compound; space group; system; functional; result
orthorhombic CdCu2GeS4; -; +1.6% uniaxial strain along [001], other dimensions held; PET-OMAD-S (machine-learned potential); "strain energy 2.042 meV per atom; uniaxial normal stress (compression negative) 2.113 GPa"
cubic BiIrS; No. 198; -3.6% uniaxial strain along [001], other dimensions held; AM05; calculated band gap Eg 0.80 eV
monoclinic C8H20AsLiO4; No. 15; at 9 GPa; HSE06+D3(BJ); total magnetic moment per atom 0.06 μ_B/atom
tetragonal Co3Fe3Ni; No. 107; +1.2% biaxial strain in the (110) plane; DFT-HSE06; "density of states N(E) averaged over approximately EF ± 0.2 eV 0.445 states/eV per atom; electron spin polarization in an energy window around EF -57.70 %; maximum spin magnetic moment on a single atom 3.140 Bohr magnetons"
trigonal F9FeTi2; No. 164; -; DFT-PBEsol; total magnetic moment per atom 0.25 μ_B/atom
Rb2NaCrI6; P-3m1; -; SevenNet-l3i5 (machine-learned potential); bulk modulus B0 6 GPa
trigonal AsGa5InN5; No. 156; -; r2SCAN+rVV10; "unit-cell edge length a 3.154 Å; cell parameter along the c axis 19.17 Å; crystal density 6.120 g/cm3; mean NN distance 2.005 Å"
CsLaGe2O6; P4/mmm; -; DFT-PBEsol; calculated band gap Eg 0.00 eV